Ti$_{4}$MoC$_{5}$ (space group R$\bar{3}$m) by r2SCAN → incompressibility 282 GPa
Ba$_{4}$In$_{2}$Te$_{2}$Se$_{5}$ (space group P4/mbm) by r2SCAN+rVV10 → incompressibility 34 GPa
Fe$_{3}$(P$_{2}$O$_{7}$)$_{2}$ (space group P2$_{1}$/c) by r2SCAN+U → incompressibility 83 GPa
K4GaAl2Si3O12Br (space group Cc) by r2SCAN → incompressibility 81 GPa
Sn4TeS3 (space group Pm) by r2SCAN → incompressibility 24 GPa
DyAgTe$_{2}$ (space group P$\bar{4}$2$_{1}$m) by r2SCAN → incompressibility 46 GPa
delafossite LaCuO2 (space group R-3m) by r2SCAN+rVV10 → incompressibility 111 GPa [observed: bulk modulus = 154 GPa (delafossite, rhombohedral, powder, high-pressure XRD)]
Al$_{7}$BN$_{8}$ (space group Cm) by r2SCAN → incompressibility 221 GPa
SmSnBi (space group Cmcm) by r2SCAN+rVV10 → incompressibility 62 GPa
HfZrSb (space group Pnma) by r2SCAN → incompressibility 121 GPa
PbGe2O6 (space group P-31m) by r2SCAN → incompressibility 189 GPa
beta-pyrochlore RbOs$_{2}$O$_{6}$ by PBEsol → incompressibility 140 GPa
PdSO4 (space group C2/c) by r2SCAN → incompressibility 26 GPa
Y4In2O (space group P21/m) by r2SCAN → incompressibility 58 GPa
Ti$_{3}$Ta$_{2}$C$_{4}$ (space group C2/m) by r2SCAN → incompressibility 235 GPa
rock-salt tantalum carbide by r2SCAN → incompressibility 341 GPa [observed: bulk modulus = 330 GPa]